PET-OMat-S (machine-learned potential) run on CsRbTlInTe2 in Pm finished: transverse wave speed cT in a polycrystalline solid = 0.840 km/s, Debye characteristic temperature from elastic data = 78.43 K
DFT (PBEsol) run on ZrHf2Mo in P4/mmm, tetragonal finished: wavenumber of the lowest-lying optical phonon at the Brillouin zone centre (negative if imaginary) = 74.20 cm-1
DFT (PBEsol) run on cadmium pyrophosphate in C2/m, monoclinic finished: transverse wave speed cT in a polycrystalline solid = 2.931 km/s, Debye characteristic temperature from elastic data = 422.8 K
DFT (PBEsol) run on lanthanum ditelluride in C2/m, monoclinic, -0.75% uniaxial strain parallel to [100] finished: wavenumber of the lowest-lying optical phonon at the Brillouin zone centre (negative if imaginary) = 39.74 cm-1